DFT results

| compound | case | method | DOS near E_F (about ±0.2 eV) [states/eV per atom] | average v_F [10⁵ m/s] | uniaxial stress (tension positive) [GPa] |
|---|---|---|---|---|---|
| blue gold (AuIn2) | +1.6% [111] uniaxial strain | DFT-r2SCAN | 0.334 | 11.93 | 0.639 |